First-principles data

Rb4PtAs2(11-20) surface (R-3m), 8.7-Å-thick slab
functional: AM05
density of states N(E) averaged over approximately EF ± 0.2 eV: 0.938 states/eV per atom

V7Sn (I4/mmm), (100) surface, 4.3 Å film
functional: LDA
density of states N(E) averaged over approximately EF ± 0.2 eV: 1.164 states/eV per atom

Zr2AgAl (I4/mmm), (100) surface, 8.6 Å film
functional: vdW-DF2
density of states N(E) averaged over approximately EF ± 0.2 eV: 1.085 states/eV per atom

Co3NiSiGe (Pmn21), (100) surface, 7.4 Å film
functional: r2SCAN
density of states N(E) averaged over approximately EF ± 0.2 eV: 0.540 states/eV per atom
near-EF spin polarization: -31.79 %
maximum local spin moment: 1.732 Bohr magnetons

ZrTiSi4 (P-1), (010) surface, 15.1 Å film
functional: rev-vdW-DF2
density of states N(E) averaged over approximately EF ± 0.2 eV: 0.389 states/eV per atom

Co8Sn (I4/mmm), (101) surface, 9.7 Å film
functional: r2SCAN+rVV10
density of states N(E) averaged over approximately EF ± 0.2 eV: 0.609 states/eV per atom
near-EF spin polarization: -49.14 %
maximum local spin moment: 2.044 Bohr magnetons

Mg3RhCu2, slab model of the (110) surface, approx. thickness 9 Å, In instead of the outermost Mg
functional: HSE06
remark: doubtful
density of states N(E) averaged over approximately EF ± 0.2 eV: 0.292 states/eV per atom

HfZrAg (I4mm)
functional: r2SCAN+D3(BJ)-ATM+SOC
density of states N(E) averaged over approximately EF ± 0.2 eV: 0.434 states/eV per atom
average Fermi velocity: 4.521 10⁵ m/s

TiRh2 (Cmmm), (100) surface, 7.6 Å film
functional: PBEsol
density of states N(E) averaged over approximately EF ± 0.2 eV: 0.797 states/eV per atom

Zr2Ni4GaSb(10-10) surface (P-3m1), 7.1-Å-thick slab
functional: HSE03+SOC
density of states N(E) averaged over approximately EF ± 0.2 eV: 0.522 states/eV per atom

Ru4RhAl5 (P4/mmm)
functional: r2SCAN
density of states N(E) averaged over approximately EF ± 0.2 eV: 0.635 states/eV per atom

LaAg2Zn2 (I4/mmm)
functional: LDA
density of states N(E) averaged over approximately EF ± 0.2 eV: 0.764 states/eV per atom

CaPtSi (P213), (001) surface, 9.5 Å film
functional: HSEsol
density of states N(E) averaged over approximately EF ± 0.2 eV: 0.454 states/eV per atom

SrZn2As2, slab model of the (100) surface, ca. 8 Å thick, in the ordered crystal's own setting, outermost As sites occupied by Sb
functional: PBEsol
density of states N(E) averaged over approximately EF ± 0.2 eV: 0.355 states/eV per atom

Sc3SiSe2(010) surface (C2/c), 17.2-Å-thick slab
functional: r2SCAN+SOC
density of states N(E) averaged over approximately EF ± 0.2 eV: 0.390 states/eV per atom

YScCu(101) surface (P4/nmm), 11.1-Å-thick slab
functional: GAM
density of states N(E) averaged over approximately EF ± 0.2 eV: 1.258 states/eV per atom

Ba2NiZn (R3m), (11-20) surface, 6.5 Å film
functional: r2SCAN+rVV10
density of states N(E) averaged over approximately EF ± 0.2 eV: 0.892 states/eV per atom

Sc6Ru5Ge(001) surface (Immm), 20.2-Å-thick slab
functional: r2SCAN
density of states N(E) averaged over approximately EF ± 0.2 eV: 0.605 states/eV per atom

Ba4Sr2Ca3(100) surface (C2/m), 9.4-Å-thick slab
functional: r2SCAN
remark: doubtful
density of states N(E) averaged over approximately EF ± 0.2 eV: 1.648 states/eV per atom

Ta2Ru3 (I4/mmm)
functional: r2SCAN
density of states N(E) averaged over approximately EF ± 0.2 eV: 0.642 states/eV per atom

La4RuIr(100) surface (Cmmm), 9.4-Å-thick slab
functional: HISS+SOC
density of states N(E) averaged over approximately EF ± 0.2 eV: 0.520 states/eV per atom

FeCoNi3 (R3m)
functional: r2SCAN
density of states N(E) averaged over approximately EF ± 0.2 eV: 0.874 states/eV per atom
near-EF spin polarization: -69.00 %
Hill shear modulus: 89.91 GPa
isotropic Young's modulus in the Voigt–Reuss–Hill (VRH) scheme: 235.8 GPa
C11: 372.1 GPa
C12: 147.0 GPa

CoAgAl2(100) surface (I-4m2), 11.0-Å-thick slab
functional: PBEsol
density of states N(E) averaged over approximately EF ± 0.2 eV: 0.411 states/eV per atom

BaRuP(100) surface (P4/nmm), 4.0-Å-thick slab
functional: r2SCAN
remark: doubtful
density of states N(E) averaged over approximately EF ± 0.2 eV: 1.010 states/eV per atom